Computed values

* CaY2V2O8 [P-421m]: r²SCAN+U formation energy -3.2 eV per atom
* Cr3AlB4 [Pmmm]: r²SCAN formation energy -0.4 eV per atom
* Nb2MoB8 [C2/m]: GGA-PBE formation energy -0.5 eV per atom
* K2Au2SnS4 [Fddd]: r²SCAN formation energy -0.8 eV per atom
* YbPaOs2 [Fm-3m]: r²SCAN formation energy -0.2 eV per atom
* K2OsI6 [P4/mnc]: r²SCAN+rVV10 formation energy -0.7 eV per atom
* antiperovskite tetramanganese nitride [Pm-3m]: GGA-PBE formation energy -0.2 eV per atom [expt.: formation enthalpy = -128.53 kJ/mol, or -0.26643 eV/atom (298 K)]
* KNaLiP [F-43m]: r²SCAN formation energy -0.5 eV per atom
* VCuAl [P63/mmc]: r²SCAN formation energy -0.2 eV per atom
* LiAlSiS4 [Pc]: r²SCAN formation energy -1.1 eV per atom
* MnHfF6 [R-3]: r²SCAN formation energy -3.6 eV per atom
* Ba2ScO3F [I4mm]: r²SCAN formation energy -3.5 eV per atom